Calculated properties

* two-atom system of uncharged Ne and Si in free space, state: lowest found, energy reference: free atoms: scalar-relativistic ωB97M-V (remark: not checked against measurements) interaction energy (2.4 Å apart) 0.117 eV, interaction energy (2.6 Å apart) 0.039 eV, interaction energy (2.8 Å apart) 0.004 eV
* two-atom system of uncharged Be and Hf in free space, state: lowest found, energy reference: free atoms: scalar-relativistic CCSD(T) (remark: not checked against measurements) interaction energy (0.45 Å apart) 632.3 eV, interaction energy (0.5 Å apart) 460.7 eV, interaction energy (0.6 Å apart) 260.2 eV
* two-atom system of uncharged Ar and Lu in free space, state: lowest found, energy reference: free atoms: scalar-relativistic PBE0 (remark: not checked against measurements) interaction energy (3.5 Å apart) 0.053 eV
* two-atom system of uncharged Br and Re in free space, state: lowest found, energy reference: free atoms: scalar-relativistic PBE0 (remark: not checked against measurements; lacks spin-orbit coupling, which matters here) interaction energy (1.1 Å apart) 134.2 eV, interaction energy (1.2 Å apart) 85.15 eV, interaction energy (1.3 Å apart) 54.20 eV, interaction energy (1.4 Å apart) 34.38 eV, interaction energy (1.5 Å apart) 21.44 eV, interaction energy (1.6 Å apart) 12.50 eV
* an isolated pair of neutral B and Ag atoms, lowest electronic state found, relative to the separate atoms: scalar-relativistic PBE0 (remark: not checked against measurements) interaction energy (1.5 Å apart) 1.495 eV, interaction energy (1.6 Å apart) 0.084 eV, interaction energy (1.8 Å apart) -1.341 eV
* two-atom system of uncharged Na and Sn in free space, state: lowest found, energy reference: free atoms: scalar-relativistic r²SCAN (remark: not checked against measurements; the basis may hold a barely bound electron too tightly) interaction energy (0.2 Å apart) 9926.7 eV
* two-atom system of uncharged Sn and Ba in free space, state: lowest found, energy reference: free atoms: scalar-relativistic LDA (remark: not checked against measurements) interaction energy (1.4 Å apart) 65.57 eV, interaction energy (1.5 Å apart) 45.47 eV, interaction energy (1.6 Å apart) 31.29 eV, interaction energy (1.8 Å apart) 14.18 eV, interaction energy (2 Å apart) 5.715 eV, interaction energy (2.2 Å apart) 1.627 eV
* two-atom system of uncharged Kr and Nb in free space, state: lowest found, energy reference: free atoms: scalar-relativistic PBE0 (remark: not checked against measurements) interaction energy (2.2 Å apart) 1.447 eV, interaction energy (2.4 Å apart) 0.491 eV, interaction energy (2.6 Å apart) 0.127 eV, interaction energy (2.8 Å apart) 0.010 eV
* an isolated pair of neutral O and Fe atoms, lowest electronic state found, relative to the separate atoms: scalar-relativistic Hartree-Fock (remark: not checked against measurements) interaction energy (0.9 Å apart) 41.18 eV, interaction energy (1 Å apart) 25.67 eV, interaction energy (1.1 Å apart) 15.05 eV, interaction energy (1.2 Å apart) 8.386 eV, interaction energy (1.3 Å apart) 4.355 eV, interaction energy (1.4 Å apart) 1.883 eV
* two-atom system of uncharged P and Pt in free space, state: lowest found, energy reference: free atoms: scalar-relativistic PBE0 (remark: not checked against measurements) interaction energy (0.25 Å apart) 10809.1 eV, interaction energy (0.3 Å apart) 6910.2 eV, interaction energy (0.35 Å apart) 4641.6 eV, interaction energy (0.4 Å apart) 3224.7 eV, interaction energy (0.45 Å apart) 2285.3 eV, interaction energy (0.5 Å apart) 1649.5 eV
* an isolated pair of neutral As and Rb atoms, lowest electronic state found, relative to the separate atoms: scalar-relativistic r²SCAN (remark: not checked against measurements) interaction energy (0.7 Å apart) 612.3 eV, interaction energy (0.8 Å apart) 367.3 eV, interaction energy (0.9 Å apart) 233.8 eV, interaction energy (1 Å apart) 154.5 eV, interaction energy (1.1 Å apart) 103.7 eV, interaction energy (1.2 Å apart) 69.88 eV
* an isolated pair of neutral Co and Hg atoms, lowest electronic state found, relative to the separate atoms: scalar-relativistic Hartree-Fock (remark: not checked against measurements) interaction energy (0.8 Å apart) 457.7 eV, interaction energy (0.9 Å apart) 281.9 eV, interaction energy (1 Å apart) 180.2 eV, interaction energy (1.1 Å apart) 118.1 eV, interaction energy (1.2 Å apart) 79.87 eV, interaction energy (1.3 Å apart) 54.09 eV
* two-atom system of uncharged Mg and Sc in free space, state: lowest found, energy reference: free atoms: scalar-relativistic Hartree-Fock (remark: not checked against measurements) interaction energy (1.6 Å apart) 9.575 eV, interaction energy (1.8 Å apart) 5.780 eV, interaction energy (2 Å apart) 3.617 eV, interaction energy (2.2 Å apart) 2.318 eV, interaction energy (2.4 Å apart) 1.550 eV, interaction energy (2.6 Å apart) 1.122 eV
* two-atom system of uncharged Fe and Kr in free space, state: lowest found, energy reference: free atoms: scalar-relativistic LDA (remark: not checked against measurements) interaction energy (2 Å apart) 1.168 eV, interaction energy (2.2 Å apart) 0.345 eV, interaction energy (2.4 Å apart) 0.036 eV, interaction energy (2.6 Å apart) -0.073 eV, interaction energy (2.8 Å apart) -0.105 eV, interaction energy (3 Å apart) -0.107 eV
* two-atom system of uncharged Cs and W in free space, state: lowest found, energy reference: free atoms: scalar-relativistic MP2 (remark: not checked against measurements; lacks spin-orbit coupling, which matters here) interaction energy (1.2 Å apart) 140.2 eV, interaction energy (1.3 Å apart) 94.09 eV, interaction energy (1.4 Å apart) 62.86 eV, interaction energy (1.5 Å apart) 41.95 eV, interaction energy (1.6 Å apart) 28.01 eV, interaction energy (1.8 Å apart) 12.06 eV
* two-atom system of uncharged Ne and Cd in free space, state: lowest found, energy reference: free atoms: scalar-relativistic ωB97M-V (remark: not checked against measurements) interaction energy (0.5 Å apart) 955.1 eV, interaction energy (0.6 Å apart) 537.8 eV, interaction energy (0.7 Å apart) 321.1 eV, interaction energy (0.8 Å apart) 200.9 eV, interaction energy (0.9 Å apart) 130.3 eV, interaction energy (1 Å apart) 86.26 eV
* two-atom system of uncharged Ge and Pb in free space, state: lowest found, energy reference: free atoms: scalar-relativistic PBE0 (remark: not checked against measurements; lacks spin-orbit coupling, which matters here) interaction energy (1.8 Å apart) 4.421 eV, interaction energy (2 Å apart) 0.488 eV, interaction energy (2.2 Å apart) -1.479 eV, interaction energy (2.4 Å apart) -2.163 eV
* two-atom system of uncharged Ag and Cs in free space, state: lowest found, energy reference: free atoms: scalar-relativistic CCSD(T) (remark: not checked against measurements) interaction energy (1 Å apart) 292.3 eV, interaction energy (1.1 Å apart) 185.1 eV, interaction energy (1.2 Å apart) 118.7 eV, interaction energy (1.3 Å apart) 77.30 eV, interaction energy (1.4 Å apart) 50.95 eV, interaction energy (1.5 Å apart) 33.82 eV
* single gas-phase pair of neutral Ir atoms, state: lowest found, energy reference: free atoms: scalar-relativistic LDA (remark: not checked against measurements) interaction energy (0.45 Å apart) 7753.2 eV, interaction energy (0.5 Å apart) 5413.4 eV, interaction energy (0.6 Å apart) 2755.1 eV, interaction energy (0.7 Å apart) 1514.2 eV, interaction energy (0.8 Å apart) 866.4 eV, interaction energy (0.9 Å apart) 508.3 eV
* an isolated pair of neutral Cu and Sn atoms, lowest electronic state found, relative to the separate atoms: scalar-relativistic Hartree-Fock (remark: not checked against measurements) interaction energy (1.3 Å apart) 40.69 eV, interaction energy (1.4 Å apart) 25.98 eV, interaction energy (1.5 Å apart) 16.67 eV, interaction energy (1.6 Å apart) 10.68 eV, interaction energy (1.8 Å apart) 4.201 eV, interaction energy (2 Å apart) 1.386 eV
* two-atom system of uncharged Pd and I in free space, state: lowest found, energy reference: free atoms: scalar-relativistic LDA (remark: not checked against measurements) interaction energy (0.35 Å apart) 9068.4 eV, interaction energy (0.4 Å apart) 6279.8 eV, interaction energy (0.45 Å apart) 4548.9 eV, interaction energy (0.5 Å apart) 3380.4 eV, interaction energy (0.6 Å apart) 1917.0 eV, interaction energy (0.7 Å apart) 1105.3 eV
* two-atom system of uncharged B and Se in free space, state: lowest found, energy reference: free atoms: scalar-relativistic PBE0 (remark: not checked against measurements) interaction energy (0.35 Å apart) 1016.6 eV, interaction energy (0.4 Å apart) 726.3 eV, interaction energy (0.45 Å apart) 521.8 eV, interaction energy (0.5 Å apart) 380.9 eV, interaction energy (0.6 Å apart) 214.9 eV, interaction energy (0.7 Å apart) 129.8 eV
* two-atom system of uncharged Te and I in free space, state: lowest found, energy reference: free atoms: scalar-relativistic CCSD(T) (remark: not checked against measurements) interaction energy (1.4 Å apart) 68.20 eV, interaction energy (1.5 Å apart) 46.94 eV, interaction energy (1.6 Å apart) 31.89 eV, interaction energy (1.8 Å apart) 13.58 eV, interaction energy (2 Å apart) 4.544 eV, interaction energy (2.2 Å apart) 0.326 eV
* two-atom system of uncharged Hf and W in free space, state: lowest found, energy reference: free atoms: scalar-relativistic ωB97M-V (remark: not checked against measurements; lacks spin-orbit coupling, which matters here) interaction energy (1.8 Å apart) 1.691 eV, interaction energy (2 Å apart) -1.364 eV, interaction energy (2.2 Å apart) -2.142 eV
* two-atom system of uncharged Ne and Xe in free space, state: lowest found, energy reference: free atoms: scalar-relativistic Hartree-Fock (remark: the same calculation in r2SCAN missed its lab check on noble gases' repulsion below 80 eV) interaction energy (1.1 Å apart) 63.88 eV, interaction energy (1.2 Å apart) 43.41 eV, interaction energy (1.3 Å apart) 30.66 eV, interaction energy (1.4 Å apart) 22.36 eV, interaction energy (1.5 Å apart) 16.64 eV, interaction energy (1.6 Å apart) 12.48 eV
* two-atom system of uncharged Zn and Sr in free space, state: lowest found, energy reference: free atoms: scalar-relativistic MP2 (remark: not checked against measurements) interaction energy (2.2 Å apart) 3.167 eV, interaction energy (2.4 Å apart) 1.985 eV, interaction energy (2.6 Å apart) 1.128 eV, interaction energy (2.8 Å apart) 0.608 eV, interaction energy (3 Å apart) 0.300 eV, interaction energy (3.25 Å apart) 0.095 eV
* an isolated pair of neutral Y and Au atoms, lowest electronic state found, relative to the separate atoms: scalar-relativistic r²SCAN (remark: not checked against measurements) interaction energy (1.4 Å apart) 40.21 eV, interaction energy (1.5 Å apart) 25.42 eV, interaction energy (1.6 Å apart) 15.67 eV, interaction energy (1.8 Å apart) 4.973 eV, interaction energy (2 Å apart) -0.026 eV, interaction energy (2.2 Å apart) -2.271 eV
* two-atom system of uncharged Fe and Ni in free space, state: lowest found, energy reference: free atoms: scalar-relativistic Hartree-Fock (remark: not checked against measurements) interaction energy (2 Å apart) 2.779 eV
* two-atom system of uncharged O and Rh in free space, state: lowest found, energy reference: free atoms: scalar-relativistic PBE0 (remark: not checked against measurements) interaction energy (0.15 Å apart) 11749.2 eV, interaction energy (0.2 Å apart) 6861.7 eV, interaction energy (0.25 Å apart) 4274.6 eV, interaction energy (0.3 Å apart) 2782.5 eV, interaction energy (0.35 Å apart) 1892.1 eV, interaction energy (0.4 Å apart) 1339.2 eV
* two-atom system of uncharged Cl and Br in free space, state: lowest found, energy reference: free atoms: scalar-relativistic MP2 (remark: not checked against measurements) interaction energy (0.9 Å apart) 169.7 eV, interaction energy (1 Å apart) 112.0 eV, interaction energy (1.1 Å apart) 72.28 eV, interaction energy (1.2 Å apart) 45.52 eV, interaction energy (1.3 Å apart) 27.83 eV, interaction energy (1.4 Å apart) 16.29 eV
* two-atom system of uncharged B and Sb in free space, state: lowest found, energy reference: free atoms: scalar-relativistic r²SCAN (remark: not checked against measurements) interaction energy (1.5 Å apart) 2.903 eV, interaction energy (1.6 Å apart) 0.622 eV, interaction energy (1.8 Å apart) -1.773 eV, interaction energy (2 Å apart) -2.600 eV
* two-atom system of uncharged C and K in free space, state: lowest found, energy reference: free atoms: scalar-relativistic CCSD(T) (remark: not checked against measurements) interaction energy (0.35 Å apart) 791.7 eV, interaction energy (0.4 Å apart) 570.7 eV, interaction energy (0.45 Å apart) 426.9 eV, interaction energy (0.5 Å apart) 329.4 eV, interaction energy (0.6 Å apart) 204.5 eV, interaction energy (0.7 Å apart) 123.9 eV